Computed values

Q: What does DFT-r2SCAN give for HfZr4Cu [P4/mmm]?
A: The e-ph resistivity at room temperature (I ∥ ab) is 59.29 μΩ-cm, the ρ<sub>ph</sub>(300 K) along c is 109.8 μΩ-cm, the λ is 0.927 and the electron MFP at room temperature is 2.021 nm.

Q: What does DFT-PBEsol give for MAX-phase Ti<sub>2</sub>CGe?
A: The e-ph resistivity at room temperature (I ∥ ab) is 14.95 μΩ-cm, the ρ<sub>ph</sub>(300 K) along c is 18.70 μΩ-cm, the λ is 0.315 and the electron MFP at room temperature is 8.768 nm.
As measured, it has a resistivity of 30 μΩ cm (211 MAX phase, 300 K).

Q: What does DFT-r2SCAN give for PtRu<sub>7</sub> [P-6m2]?
A: The e-ph resistivity at room temperature (I ∥ ab) is 9.801 μΩ-cm, the ρ<sub>ph</sub>(300 K) along c is 17.02 μΩ-cm, the λ is 0.538 and the electron MFP at room temperature is 5.728 nm.

Q: What does DFT-r2SCAN give for Ta<sub>6</sub>C<sub>3</sub>N [R3]?
A: The e-ph resistivity at room temperature (I ∥ ab) is 84.64 μΩ-cm, the ρ<sub>ph</sub>(300 K) along c is 73.00 μΩ-cm, the λ is 0.820 and the electron MFP at room temperature is 2.316 nm.

Q: What does DFT-r2SCAN give for Ru<sub>7</sub>Nb [P-6m2]?
A: The e-ph resistivity at room temperature (I ∥ ab) is 13.39 μΩ-cm, the ρ<sub>ph</sub>(300 K) along c is 36.37 μΩ-cm, the λ is 0.783 and the electron MFP at room temperature is 5.132 nm.

Task: estimate the DFT-r2SCAN result for W<sub>3</sub>Ta<sub>2</sub>V [P4/mmm].
Answer: e-ph resistivity at room temperature (I ∥ ab) 8.201 μΩ-cm, ρ<sub>ph</sub>(300 K) along c 10.87 μΩ-cm, λ 0.507 and electron MFP at room temperature 8.744 nm

Task: estimate the DFT-r2SCAN result for Pt<sub>6</sub>MoTa [P-6m2].
Answer: e-ph resistivity at room temperature (I ∥ ab) 21.43 μΩ-cm, ρ<sub>ph</sub>(300 K) along c 67.55 μΩ-cm, λ 0.345 and electron MFP at room temperature 7.410 nm

Task: estimate the DFT-PBEsol result for Ti2C [P-31m] (remark: doubtful).
Answer: e-ph resistivity at room temperature (I ∥ ab) 153.9 μΩ-cm, ρ<sub>ph</sub>(300 K) along c 170.2 μΩ-cm, λ 1.224 and electron MFP at room temperature 1.459 nm

Q: What does DFT-r2SCAN give for Al<sub>3</sub>NiRh<sub>2</sub> [P4/mmm]?
A: The e-ph resistivity at room temperature (I ∥ ab) is 9.052 μΩ-cm, the ρ<sub>ph</sub>(300 K) along c is 12.07 μΩ-cm, the λ is 0.332 and the electron MFP at room temperature is 24.20 nm.

Q: What does DFT-r2SCAN give for InZnMo<sub>4</sub>C<sub>2</sub> [P-6m2]?
A: The e-ph resistivity at room temperature (I ∥ ab) is 19.91 μΩ-cm, the ρ<sub>ph</sub>(300 K) along c is 162.3 μΩ-cm, the λ is 0.517 and the electron MFP at room temperature is 4.751 nm.

Task: estimate the DFT-PBEsol result for Co<sub>2</sub>SrGe<sub>2</sub> [I4/mmm].
Answer: e-ph resistivity at room temperature (I ∥ ab) 21.85 μΩ-cm, ρ<sub>ph</sub>(300 K) along c 11.87 μΩ-cm, λ 0.181 and electron MFP at room temperature 12.17 nm

Task: estimate the DFT-r2SCAN result for InPd [R-3m].
Answer: e-ph resistivity at room temperature (I ∥ ab) 13.74 μΩ-cm, ρ<sub>ph</sub>(300 K) along c 7.541 μΩ-cm, λ 0.427 and electron MFP at room temperature 10.69 nm

Task: estimate the DFT-r2SCAN result for Ga<sub>3</sub>Ru<sub>2</sub> [I4/mmm].
Answer: e-ph resistivity at room temperature (I ∥ ab) 19.20 μΩ-cm, ρ<sub>ph</sub>(300 K) along c 47.04 μΩ-cm, λ 0.450 and electron MFP at room temperature 6.705 nm

Task: estimate the DFT-r2SCAN result for Cu<sub>2</sub>NiSr [R3m].
Answer: e-ph resistivity at room temperature (I ∥ ab) 4.878 μΩ-cm, ρ<sub>ph</sub>(300 K) along c 19.98 μΩ-cm, λ 0.152 and electron MFP at room temperature 20.80 nm

Q: What does DFT-r2SCAN give for Li6InSn [P-6m2] (on the lattice of Mg6InSn)?
A: The e-ph resistivity at room temperature (I ∥ ab) is 65.55 μΩ-cm, the ρ<sub>ph</sub>(300 K) along c is 46.23 μΩ-cm, the λ is 0.988 and the electron MFP at room temperature is 3.301 nm.

Q: What does DFT-r2SCAN give for Ta<sub>2</sub>SiP<sub>3</sub> [P-4m2]?
A: The e-ph resistivity at room temperature (I ∥ ab) is 24.14 μΩ-cm, the ρ<sub>ph</sub>(300 K) along c is 83.79 μΩ-cm, the λ is 0.339 and the electron MFP at room temperature is 7.920 nm.

Q: What does DFT-r2SCAN give for IrCu [R-3m] (remark: doubtful)?
A: The e-ph resistivity at room temperature (I ∥ ab) is 12.69 μΩ-cm, the ρ<sub>ph</sub>(300 K) along c is 13.81 μΩ-cm, the λ is 0.490 and the electron MFP at room temperature is 4.697 nm.

Task: estimate the DFT-PBEsol result for AlTa<sub>2</sub>TiC<sub>2</sub> [P6<sub>3</sub>/mmc] (cell parameters taken from TiMo<sub>2</sub>AlC<sub>2</sub>).
Answer: e-ph resistivity at room temperature (I ∥ ab) 12.72 μΩ-cm, ρ<sub>ph</sub>(300 K) along c 47.10 μΩ-cm, λ 0.251 and electron MFP at room temperature 11.37 nm

Q: What does DFT-r2SCAN give for Al<sub>3</sub>WTa<sub>2</sub> [R-3m]?
A: The e-ph resistivity at room temperature (I ∥ ab) is 71.61 μΩ-cm, the ρ<sub>ph</sub>(300 K) along c is 70.98 μΩ-cm, the λ is 1.034 and the electron MFP at room temperature is 2.264 nm.

Q: What does DFT-r2SCAN give for SnMgAu<sub>2</sub>Sr [I-4m2] (cell parameters taken from SrAu<sub>2</sub>ZnSn)?
A: The e-ph resistivity at room temperature (I ∥ ab) is 22.00 μΩ-cm, the ρ<sub>ph</sub>(300 K) along c is 24.10 μΩ-cm, the λ is 0.447 and the electron MFP at room temperature is 6.954 nm.

Q: What does DFT-PBEsol give for Ta<sub>2</sub>Hf<sub>2</sub>CN<sub>3</sub> [P3m1] (cell parameters taken from Hf<sub>2</sub>Zr<sub>2</sub>CN<sub>3</sub>)?
A: The e-ph resistivity at room temperature (I ∥ ab) is 182.2 μΩ-cm, the ρ<sub>ph</sub>(300 K) along c is 25.32 μΩ-cm, the λ is 0.844 and the electron MFP at room temperature is 2.494 nm.

Task: estimate the DFT-r2SCAN result for GaAgZr [I4mm].
Answer: e-ph resistivity at room temperature (I ∥ ab) 14.88 μΩ-cm, ρ<sub>ph</sub>(300 K) along c 23.25 μΩ-cm, λ 0.253 and electron MFP at room temperature 10.53 nm

Task: estimate the DFT-r2SCAN result for ordered ScTe<sub>0.5</sub>S<sub>0.5</sub> [P6<sub>3</sub>/mmc] (under biaxial strain of -1.2% in the (0001) plane).
Answer: e-ph resistivity at room temperature (I ∥ ab) 27.01 μΩ-cm, ρ<sub>ph</sub>(300 K) along c 56.88 μΩ-cm, λ 0.153 and electron MFP at room temperature 14.10 nm

Task: estimate the DFT-r2SCAN result for LaRuCuB2 [I-4m2].
Answer: e-ph resistivity at room temperature (I ∥ ab) 32.68 μΩ-cm, ρ<sub>ph</sub>(300 K) along c 19.67 μΩ-cm, λ 0.416 and electron MFP at room temperature 6.039 nm